First-principles data

Within r2SCAN+rVV10, the (100) Ni2MgCa2 surface [Immm] (12.4 Å slab) is found to have a specific surface energy of 1.09 J/m². Within DFT-PBEsol, the (11-20) Cd3MgSTe3 surface [R3m] (4.5 Å slab) is found to have an ionization potential of 5.68 eV. AuMnO3 [P2_1/m] was studied in DFT-PBEsol (remark: not the ground state), where its Hill shear modulus equals 39.81 GPa, its VRH Young's modulus equals 103.9 GPa, its max. atomic spin moment m_s equals 3.145 μ_B, its Poisson's ratio (Voigt–Reuss–Hill average) equals 0.304, its polycrystalline longitudinal elastic wave velocity v_l equals 4.256 km/s and its transverse wave speed c_T in a polycrystalline solid equals 2.257 km/s. Within WC, the (110) AlAuScLi surface [F-43m] (6.8 Å slab) is found to have a computed VBM–CBM gap of 0.00 eV. Within r2SCAN+rVV10, the point defect Cl_{N}× in NiRbC2N2Cl [I4/mmm] (28-atom supercell) is found to have a net spin magnetic moment per cell of 4 μ_B and a max. atomic spin moment m_s of 1.629 μ_B. Within DFT (r2SCAN), the (101) Ga4Ti2Sc surface [I4/mmm] (8.3 Å slab) is found to have a DOS within ~0.2 eV of E_F of 0.876 states/eV per atom. The point defect B_{i}× in In3Hf5 [Cmmm] (supercell of 32 atoms, under hafnium-rich conditions) was studied in DFT (r2SCAN), where its formation enthalpy equals -0.65 eV. MgCdSSe [Cm] was studied in DFT (r2SCAN), where its electron effective mass m* equals 0.20 m₀. the (101) Al2CoRu2 surface [I4/mmm] (9.0 Å slab) was studied in DFT-PBEsol, where its electron work function equals 4.36 eV. Within PET-OMat-S (machine-learned potential), Au4Ti3 [I4/mmm] (remark: without LO-TO splitting) is found to have a highest Γ-point phonon frequency of 278 cm^-1. the (110) AgTeSe4 surface [P2/c] (4.0 Å slab) was studied in DFT-PBEsol, where its computed VBM–CBM gap equals 0.00 eV. the (10-10) Mn2TiO6 surface [P-31m] (4.1 Å slab) was studied in hybrid DFT (HSE06) (remark: not the ground state), where its max. atomic spin moment m_s equals 2.943 μ_B. Within DFT (LDA), the point defect C_{i}× in Zr8CO3 [C2/m] (36-atom supercell) is found to have a DOS within ~0.4 eV of E_F of 0.581 states/eV per atom. Within HISS, HgCdMg2Te4 [I-4] is found to have a computed widest band gap in the vicinity of the Fermi level of 2.299 eV and a computed HOMO-LUMO energy gap ΔE_HL of 2.299 eV. The point defect In_{Al} in Al2YLa [P4/mmm] (1/16 substitution) was studied in DFT (LDA), where its DOS within ~0.4 eV of E_F equals 0.524 states/eV per atom. The point defect Zn_{Hf}× in HfZnMgO4 [Imma] (28-atom supercell) was studied in r2SCAN+D3(BJ), where its computed widest band gap in the vicinity of the Fermi level equals 3.335 eV and its computed HOMO-LUMO energy gap ΔE_HL equals 0.000 eV. The point defect Pt_{Li} (site 1 of 3) in TaLi7O6 [R3] (1/28 substitution) was studied in AM05 (remark: doubtful: it includes the strain energy of another functional's geometry), where its energy of substitution equals 6.21 eV. Within HISS, an atomically thin sheet of YSiTe3 [P-31m] (1L) is found to have an ionization potential of 6.47 eV. Within hybrid DFT (HSE06), the (001) AlTa2 surface [I4_1/amd] (19.4 Å slab) is found to have a computed VBM–CBM gap of 0.00 eV. When bulk AlTa2 (P42/mnm) is measured, the band gap is 0 eV (metallic, no gap). Within HSE03, the (110) Be2SeTe surface [I-42d] (5.7 Å slab) is found to have a CBM depth below vacuum of 4.11 eV. the (110) ZnZr4Hf surface [P4/mmm] (6.6 Å slab) was studied in optB88-vdW, where its DOS within ~0.2 eV of E_F equals 1.395 states/eV per atom. VTi3C3 [Cmcm] was studied in DFT-PBEsol, where its DOS within ~0.4 eV of E_F equals 0.455 states/eV per atom. Within DFT (r2SCAN), the point defect Ti_{Nb} (7-fold site) in Nb3B4 [C2/m] (1/15 substitution) is found to have an energy of substitution of -0.59 eV. Within DFT-PBEsol, Bi substituting for Sn (9-fold site) in La10Sn4O3 [I4/mmm] (1 in 8) is found to have an energy of substitution of -0.29 eV. Within hybrid DFT (HSE06), the (11-20) Al2In2P3As surface [P3m1] (4.0 Å slab) is found to have a computed VBM–CBM gap of 2.78 eV. Within hybrid DFT (HSE06), the (101) surface of Ba5CaMg4 [P4/mmm] (4.2 Å film) is found to have a computed VBM–CBM gap of 0.00 eV. Within DFT (r2SCAN), the (110) InZnZr4 surface [C2/m] (14.5 Å slab) is found to have a specific surface energy of 1.57 J/m². The point defect C_{i}× in TaP [I4_1md] (supercell of 36 atoms, under tantalum-rich conditions) was studied in DFT-PBEsol (remark: doubtful), where its formation enthalpy equals 3.18 eV. Ga substituting for B in Mn2Co21B6 [Fm-3m] (1 in 6) was studied in DFT (r2SCAN), where its energy of substitution equals 2.34 eV. LuNa3Cl6 [R-3] was studied in PET-OMAD-S (machine-learned potential), where its E_f equals -1.89 eV/atom. Pt3In8Ga [Pm-3m] was studied in r2SCAN+SOC, where its DOS within ~0.4 eV of E_F equals 0.319 states/eV per atom. VInCaF6 [P312] was studied in PBEsol+U, where its computed HOMO-LUMO energy gap ΔE_HL equals 2.493 eV.